At the LDA on r2SCAN+rVV10 geometries level, a free-standing (001) film of 6 cation layers cut from monoclinic (P21/c) HfO2 (2×1 cell, bare, doped with 2 Y for Hf and 1 O vacancy per 53 Å² cell, dopants in the second cation layer) (remark: not checked against measurements; includes a move of the O vacancy to the surface) shows a dissolution energy of bixbyite Y$_2$O$_3$ with displaced host cations forming monoclinic HfO$_2$ of 0.215 eV per Y and a doping-induced change in the vacuum level difference (dopant-side surface minus opposite surface) of -1.04 eV.